Computed values

Within PET-MAD-S 1.6 (machine-learned potential), monoclinic Sn4PbGe3Se2Te6 in Pm, #6 is found to have a formation energy from the elements of -0.24 eV atom⁻¹.